Calculated properties

L12 Ni3Pd(111) surface, 6.3 Å thick by WC => magnetization M 0.7 μB per atom
WZ aluminum arsenide(10-10) surface, 10.5 Å thick by GLLB-SC => computed E_gap 2.8 eV [experimental value: bulk AlAs (F-43m): band gap = 2.17 eV (300 K)]
cobalt triphosphide skutterudite by DFT-PBEsol => lattice parameter a 7.639 Å [experimental value: a = 7.707 Å (skutterudite, 298 K)]
CHfNTi [P4/mmm, no. 123] by DFT-PBE => elastic modulus C13 111.9 GPa, elastic modulus C33 589.7 GPa, elastic modulus C44 181.4 GPa
sodium thioarsenate(001) surface [P-421c, no. 114], 10.8 Å thick by DFT-PBE => computed minimum direct band gap 1.822 eV
GaIn2SeTe2 [P3m1, no. 156], neutral Te-on-Ga antisite (TeGa), vs. pure elements, 24 atoms/cell by DFT (LDA) (remark: doubtful: it includes the strain energy of another functional's geometry) => energy of formation 0.8 eV
ZrSi5C6 [R3], neutral Si vacancy (site 3 of 3), 24-atom cell by DFT-PBEsol (remark: doubtful: the moment doesn't fit the electron count, so bands are partly filled on this k-mesh) => net spin magnetization integrated over the cell 1.36 μB, largest single-site spin moment (m_max) 0.515 μB
In2Te5 [Cmc21], sheet, 1 layer by PBE+D3(BJ) => E_f -0.1 eV atom⁻¹
Se [P3121], neutral Cu interstitial, 27-atom cell by DFT-r2SCAN => computed widest DOS gap near the Fermi level EF 0.403 eV, computed energy gap between occupied and unoccupied states 0.000 eV [experimental value: undoped Se (P3121): band gap = 1.8 eV (298 K)]
monoclinic gallium oxide(100) surface, 6.0 Å thick by DFT-PBE (remark: doubtful: it includes the strain energy of another functional's geometry) => specific surface energy 0.4 J/m²
Br3Cl3Cs2Pb2 [Amm2, no. 38] by PET-MAD-S 1.6 (machine-learned potential) => polycrystalline shear modulus in the Voigt-Reuss-Hill approximation 8.58 GPa, Hill Young's modulus EH 22.66 GPa
fluorite-type niobium dihydride [Fm-3m, no. 225], F substituting for H (FH), 1/16 substitution by LAK => DOS within ~0.4 eV of EF 0.292 states/eV per atom
magnesium(0001) surface [R-3m, no. 166], 5.2 Å thick by DFT (LDA) (remark: doubtful) => DOS within ~0.2 eV of EF 0.568 states/eV per atom
β-InSe [P63/mmc], As substituting for Se, 1 in 16 by PBE+D3(BJ) (remark: doubtful: the moment doesn't fit the electron count, so bands are partly filled on this k-mesh) => net spin magnetization integrated over the cell 0.555 μB, largest single-site spin moment (m_max) 0.060 μB
arsenic triselenide [P21/c, no. 14], two-dimensional (2D) nanosheet, 1-layer by DFT (LDA) (remark: doubtful: it includes the strain energy of another functional's geometry) => E_f 0.0 eV atom⁻¹
RuO2 [P42/mnm], (001) surface, 20.1 Å film by DFT-r2SCAN => DOS within ~0.2 eV of EF 0.449 states/eV per atom